- adsorbate-free cubic-phase TaN(100) with structural distortion, surface Ta atom (bonded to 5 N and H, and to C of the adsorbate; 0.6 Å below the adsorbate-free surface's top heavy atom) beside intact adsorbed AlMe2(OiPr), coverage 0.65 per nm²: r²SCAN+rVV10 (remark: the thin slab distorts; the surface is metastable, as it has a lower form) d_min(Ta–N) 2.23 Å, Ta-N bond length (max) 2.34 Å, internuclear distance of the tantalum-hydrogen bond 2.31 Å, surface–adsorbate Ta–C bond length 2.59 Å